Calculated properties

Within RPBE on rescaled r2SCAN geometries, (111) cleavage through a layer of substitutional Ag on Rh sites in Rh (space group Fm-3m, No. 225) (Ag areal density 4.0 nm⁻², i.e. 1 per 4 in-plane primitive cells, uncharged cell, interlayer spacing 2.19 Å at the cut) (remark: not checked against measurements; may be of another magnetic state) is found to have a change in work of separation per Ag solute atom vs. the undoped crystal, without surface relaxation of -0.77 eV, an ideal cleavage strength (rigid separation, estimated at the opening where the r2SCAN stress peaks) of 25.7 GPa and a relative shift of the maximum traction from the pure-crystal value, estimated at the opening of maximum traction in r2SCAN of -13.6 %.